compound	case	functional	largest C-Ir-Si angle [degrees]
gaseous Ir(SiH3)(CO)4⁻	doublet, anion of: tetracarbonyl(silyl)iridium	ωB97X-D3(BJ)	178